Computed values

1. monoclinic Sr4Ir2Cd3In (space group No. 8): r2SCAN+SOC density of states within about 0.4 eV of the Fermi level 0.575 states/eV per atom
2. orthorhombic In2GaP3 (space group No. 31), neutral P_In (site 1 of 2), calculated in a cell of 24 atoms: HSE12 calculated gap between filled and empty levels 0.700 eV